Task: estimate the DFT-r2SCAN result for MgAg$_2$Cu (No. 139) ((110)-plane biaxial strain: -1.2%).
Answer: lattice constant a 4.061 Å, lattice constant c 7.664 Å, density 7.981 g/cm³, mean distance to the nearest neighbour 2.792 Å, shortest distance from Mg to its first shell of neighbours 2.792 Å and longest distance from Mg to its first shell of neighbours 2.906 Å

Task: estimate the r2SCAN+D3(BJ) result for TaTi$_3$C$_2$N$_2$ (No. 139).
Answer: volume 10 Å³/atom